First-principles data

indium gallium aluminum nitride InGa₃Al₂N₆ [P31m], (101̄0) facet, 9.6 Å thick layer by hybrid DFT (HSE06) => computed lowest direct band-gap energy E_dir 3.131 eV
ordered TiIn₀.₈Al₀.₂ [P4/mmm] by HSEsol => computed VBM–CBM gap 0.00 eV
silver lead manganese chloride Ag₂PbMnCl₆ [R3̄], (112̄0) facet, 13.3 Å thick layer by DFT (PBEsol) => IP 5.83 eV
SnTaO3 [C2], Al substituting for Sn (site 2 of 2), 1 in 6 by r²SCAN+D3(BJ)-ATM (remark: doubtful: the moment doesn't fit the electron count, so bands are partly filled on this k-mesh) => net magnetic moment of the simulation cell (spin only) 0.556 Bohr magnetons, maximum site-projected spin moment 0.025 Bohr magnetons
CsIBr₂ [R3̄m], (112̄0) facet, 16.1 Å thick layer by DFT (PBEsol) => electron affinity 4.02 eV
cesium chromium iodide CsCrI₃ [Pbcn], Se-on-I substitution (SeI) (site 1 of 2), 1-in-24 replacement by HSEsol => net magnetic moment of the simulation cell (spin only) 31 Bohr magnetons, maximum site-projected spin moment 3.815 Bohr magnetons
Zn2Ga2Al3 [C2/m], (100) surface, 11.4 Å film by r²SCAN+SOC => surface energy per unit area 0.81 J/m^2
ErSCl [Pmmn] by rVV10 => length of lattice vector a 4.022 Å, b-axis length 5.348 Å, length of lattice vector c 7.312 Å, ρ_calc 4.958 g/cm3, mean nearest-neighbour distance 2.680 Å, average interlayer distance d 7.312 Å
Cs₂K₄I₅Br [Amm2] by MS-PBEl (remark: doubtful: it includes the strain energy of another functional's geometry) => energy relative to the composition-weighted average of CsK₂Br₃ and CsK₂I₃ in their I4/mmm forms 7.615 meV per atom
lanthanum titanium oxide La₄Ti₃O₁₂ [R3̄], Ta-on-Ti substitution (TaTi) (site 2 of 2), 1-in-6 replacement by rMS-RPBEl => net magnetic moment of the simulation cell (spin only) 1 Bohr magnetons, maximum site-projected spin moment 0.396 Bohr magnetons
Co-Sn compound CoSn₂ [I4/mcm] by r²SCAN+SOC => electronic density of states near the Fermi level (within about 0.4 eV) 0.512 states/eV per atom
calcium nickel silicide CaNiSi₂ [C2/c], As-on-Si substitution (AsSi) (4-fold site), 1-in-16 replacement by r²SCAN+rVV10+SOC => electronic density of states near the Fermi level (within about 0.4 eV) 0.378 states/eV per atom
Ra₂AsI [R3̄m], neutral I interstitial (Iᵢ), 28 atoms/cell by hybrid DFT (HSE06) (remark: doubtful: differences from other cells or methods may come from unequal k-meshes, smearings or other settings) => maximum site-projected spin moment 0.624 Bohr magnetons
HPbOI, P-on-O substitution (PO) in a sheet, 25% P doping by DFT (PBEsol) (remark: doubtful) => WF 4.58 eV
Ca2HgBr6 [C2/m], neutral Hg interstitial, 27-atom cell, from the pure elements by r²SCAN+D3(BJ) => E_f 0.90 eV
Cu₂ZnSiSSe₃ [Cm], (010) facet, 15.4 Å thick layer by r²SCAN+rVV10 => IP 5.47 eV
Sc-Co-Cu compound Sc₃CoCu₂ [Cmmm], (010) facet, 6.7 Å thick layer by HSE12s (remark: doubtful) => maximum site-projected spin moment 1.775 Bohr magnetons
Ca-Sc-Cu-Ga compound CaScCu₂Ga₂ [P3̄m1], (112̄0) facet, 6.4 Å thick layer by hybrid DFT (HSE06) (remark: doubtful: it includes the strain energy of another functional's geometry) => surface energy per unit area 1.43 J/m^2
hafnium titanium niobium silicide HfTiNbSi₆ [Imm2], (110) facet, 9.1 Å thick layer by MS-B86bl => electronic density of states near the Fermi level (within about 0.2 eV) 0.505 states/eV per atom
MgSeO₄ [I4̄], Nb-on-Se substitution (NbSe), 1-in-8 replacement by r²SCAN+rVV10 => net magnetic moment of the simulation cell (spin only) 1 Bohr magnetons, maximum site-projected spin moment 0.238 Bohr magnetons
V-Ni-In compound VNi₅In [P4/mmm], Mn-on-Ni substitution (Mn(Ni)) (10-fold site), 1-in-20 replacement by DFT (PBEsol) => electronic density of states near the Fermi level (within about 0.4 eV) 0.697 states/eV per atom, spin polarisation of the electronic states near the Fermi level -19.19 %, net magnetic moment of the simulation cell (spin only) 1.926 Bohr magnetons, maximum site-projected spin moment 2.246 Bohr magnetons
ScNiAl4 [P21/m] by hybrid DFT (HSE06) (remark: doubtful: it includes the strain energy of another functional's geometry) => enthalpy of formation -0.57 eV per atom
β-Nb₂C, Hf-on-Nb substitution (HfNb), 1-in-18 replacement by DFT (r2SCAN) => length of lattice vector a 5.441 Å, length of lattice vector c 4.965 Å, mean dopant–neighbour distance over the 3 closest atoms 2.247 Å, change in cell volume per atom 0.759 %
hafnium nitride Hf₂N [Pnnm], (001) facet, 6.4 Å thick layer by HISS+SOC => electronic density of states near the Fermi level (within about 0.2 eV) 0.569 states/eV per atom
Ge₂TeS₂ [Cc], In-on-Ge substitution (InGe) (4-fold site), 1-in-12 replacement by DFT (PBEsol) => ΔE_sub 0.13 eV
Sr-Zn-Ga compound SrZn₃Ga [I4mm], Al-on-Ga substitution (AlGa), 1-in-5 replacement by r²SCAN+D3(BJ) => electronic density of states near the Fermi level (within about 0.4 eV) 0.411 states/eV per atom
In₂Ga₄As₅Sb [Pm], neutral Ga on the As site (GaAs) (site 3 of 5), 48 atoms/cell by DFT (r2SCAN) => mean outward displacement of first-shell atoms from the defect site -0.043 Å, maximum host-atom displacement 0.153 Å
Mg-Pd-Ni compound Mg₅Pd₄Ni [P4/mmm] by DFT-LDA => electronic density of states near the Fermi level (within about 0.4 eV) 0.353 states/eV per atom
Sr-Mg-Au-Ga compound SrMgAu₂Ga₂ [P3̄m1] by PET-OMat-S (machine-learned potential) => bulk modulus B0 56 GPa
niobium molybdenum nitride NbMoN [P4/nmm] by r²SCAN+SOC => electronic density of states near the Fermi level (within about 0.2 eV) 0.293 states/eV per atom
orthorhombic perovskite CaVO₃, (100) facet, 5.3 Å thick layer by hybrid DFT (HSE06) => computed VBM–CBM gap 0.00 eV
Co-Pd compound CoPd₂ [C2/m], (100) facet, 9.7 Å thick layer by HISS (remark: doubtful: it includes the strain energy of another functional's geometry) => surface energy per unit area 1.57 J/m^2